Computed values

Q: What does DFT-r2SCAN give for Ge in Fd-3m, No. 227 (compressive loading in the [111] direction, uniaxial stress state)?
A: The distance between the Ge-Ge neighbours that the load stretches most (at 19% compressive strain) is 2.475 Å and the distance between the Ge-Ge neighbours that the load stretches most (at 20% compressive strain) is 2.485 Å.